MACE-MPA-0 (machine-learned potential) run on MoP2 [Cmc21], Pd substituting for Mo, 1 in 12 finished: energy of substitution = 2.0 eV